DFT results

Calculations on Cu₃Li in R3̄m with r2SCAN+rVV10 yield a density of states within about 0.4 eV of the Fermi level of 0.266 states/eV per atom. Calculations on the IrK₂Cl₂Br₄ (001) surface in C2/m (17.5 Å film) with HSE06 yield a largest spin moment on one atom of 0.670 μB.